indium mononitride (P42/mnm), (001) in-plane biaxial strain of -1.5% by HSE06 → lattice constant a 5.963 Å, lattice constant c 3.582 Å, density 6.718 g/cm³, mean distance to the nearest neighbour 2.120 Å, shortest distance from In to its first shell of neighbours 2.120 Å, longest distance from In to its first shell of neighbours 2.180 Å [lab value: unstrained InN (P63mc): density = 6.81 g/cm³ (298 K)]
BaAl2Ti2O8 (P-3) by r2SCAN → lattice constant a 5.546 Å, lattice constant c 7.990 Å, density 3.238 g/cm³, mean distance to the nearest neighbour 1.832 Å